According to r²SCAN, Sr₃Pt₄As₄ (#47) has a nearest neighbours (Pt–As) of 2.43 Å, a nearest neighbours (Sr–Pt) of 3.24 Å and a nearest neighbours (Sr–As) of 3.25 Å.